Computed values

In5GaSb5As (P3m1), biaxially strained by +1.5% in the (0001) plane, cell otherwise fixed by r2SCAN -> average nearest-neighbour interatomic distance 2.769 Å, minimum first-shell coordination distance d_min of As 2.661 Å, longest As bond length in the first coordination shell 2.768 Å
SnZrO3 (P4mm), under uniaxial strain of -1% in the [110] direction by r2SCAN (remark: doubtful) -> average nearest-neighbour interatomic distance 2.094 Å
Rb3RhO4 (I4/mmm), using the Cs3RhO4 cell parameters by r2SCAN -> average nearest-neighbour interatomic distance 2.324 Å, average distance from the Rb site to the atoms in its nearest-neighbour shell 3.111 Å
Ca2NbO3 (C2/m) by r2SCAN (remark: doubtful: the cells may be in different spin or electronic states, so their differences needn't come from the stated change) -> average nearest-neighbour interatomic distance 2.298 Å, cell parameter a 5.596 Å, cell length b 10.23 Å, unit-cell parameter c 3.152 Å, Nb-site bond length averaged over the 6 nearest neighbours 2.296 Å
cinnabar (HgS) (P3221), [1-100]–[11-20] shear strain: +4.5% by HSE06+D3 -> average nearest-neighbour interatomic distance 2.366 Å, minimum first-shell coordination distance d_min of Hg 2.365 Å, longest Hg bond length in the first coordination shell 2.368 Å
Hf2CoNi3Si4 (Cm), [001]–[010] shear strain: +1.5% by r2SCAN -> average nearest-neighbour interatomic distance 2.354 Å, minimum first-shell coordination distance d_min of Ni 2.225 Å, longest Ni bond length in the first coordination shell 2.256 Å
Sr2GeS3 (C2/c), using the Sr2SnS3 cell parameters by HSE06 -> average nearest-neighbour interatomic distance 2.769 Å, Ge-site bond length averaged over the 6 nearest neighbours 2.965 Å
La4Ti3O12 (R-3), +1.8% shear strain between [11-20] and [1-100] by r2SCAN -> average nearest-neighbour interatomic distance 2.021 Å, minimum first-shell coordination distance d_min of La 2.417 Å, longest La bond length in the first coordination shell 2.833 Å
RuSe4 (C2/m), +3% biaxial strain in the (001) plane, other dimensions held by r²SCAN+rVV10 -> average nearest-neighbour interatomic distance 2.450 Å, minimum first-shell coordination distance d_min of Se 2.434 Å, longest Se bond length in the first coordination shell 2.591 Å
ordered Tl2Si0.5Ge0.5S5 (P1), using the In4SiGeS10 cell parameters by r2SCAN -> average nearest-neighbour interatomic distance 2.272 Å, Tl-site bond length averaged over the 4 nearest neighbours 2.610 Å
B20 CoGe (P213), biaxially strained by +1.5% in the (111) plane, cell otherwise fixed by r2SCAN -> average nearest-neighbour interatomic distance 2.359 Å, minimum first-shell coordination distance d_min of Co 2.344 Å, longest Co bond length in the first coordination shell 2.859 Å
YCuSnS3 (P21/m), biaxially strained by +3% in the (001) plane, cell otherwise fixed by HSE06 -> average nearest-neighbour interatomic distance 2.475 Å, minimum first-shell coordination distance d_min of Sn 2.676 Å, longest Sn bond length in the first coordination shell 2.687 Å
hexagonal NbSi2, biaxially strained by +3% in the (10-10) plane, cell otherwise fixed by r2SCAN -> average nearest-neighbour interatomic distance 2.640 Å, minimum first-shell coordination distance d_min of Nb 2.672 Å, longest Nb bond length in the first coordination shell 2.900 Å
AlIrLi2 (I4/mmm), using the MgIrLi2 cell parameters by r2SCAN -> average nearest-neighbour interatomic distance 2.706 Å, Al-site bond length averaged over the 12 nearest neighbours 2.739 Å
GeSiO3 (Pm-3m), using the GeTiO3 cell parameters by HSE06 -> average nearest-neighbour interatomic distance 2.079 Å, Si-site bond length averaged over the 6 nearest neighbours 1.920 Å
CaPbTeO6 (P312), using the SrPbTeO6 cell parameters by r2SCAN -> average nearest-neighbour interatomic distance 2.042 Å, Ca-site bond length averaged over the 6 nearest neighbours 2.523 Å
Ba3Mn2O3S4 (P63), using the Ba3V2O3S4 cell parameters by r2SCAN -> average nearest-neighbour interatomic distance 2.248 Å, average distance from the Mn site to the atoms in its nearest-neighbour shell 2.221 Å
SrGa2 (P6/mmm), ε = +4.5% along [1-100], all other strain components zero by r2SCAN -> average nearest-neighbour interatomic distance 2.839 Å, minimum first-shell coordination distance d_min of Sr 3.470 Å, longest Sr bond length in the first coordination shell 3.540 Å
Mg4SnSe5 (R-3m), [0001]–[11-20] shear strain: +1.12% by r2SCAN -> average nearest-neighbour interatomic distance 2.759 Å, minimum first-shell coordination distance d_min of Sn 2.973 Å, longest Sn bond length in the first coordination shell 2.996 Å
WMo2SnSe8 (P3m1), using the WMo2VSe8 cell parameters by rVV10 -> average nearest-neighbour interatomic distance 2.635 Å, Sn-site bond length averaged over the 6 nearest neighbours 2.845 Å
Pb3Mg2S5 (I4/mmm), on the lattice of Pb3Cd2S5 by HSE06 -> average nearest-neighbour interatomic distance 2.650 Å, Mg-site bond length averaged over the 6 nearest neighbours 2.794 Å
KInBr3 (R-3), using the KInCl3 cell parameters by r2SCAN -> average nearest-neighbour interatomic distance 2.778 Å, average distance from the Br site to the atoms in its nearest-neighbour shell 2.651 Å
Hf5Fe (C2/m), ε = +1.5% along [001], all other strain components zero by r2SCAN -> average nearest-neighbour interatomic distance 2.768 Å, minimum first-shell coordination distance d_min of Fe 2.554 Å, longest Fe bond length in the first coordination shell 2.554 Å
Sr2Ni4Si3 (I-4m2), using the Sr2Pt4Si3 cell parameters by r2SCAN -> average nearest-neighbour interatomic distance 2.594 Å, average distance from the Ni site to the atoms in its nearest-neighbour shell 2.450 Å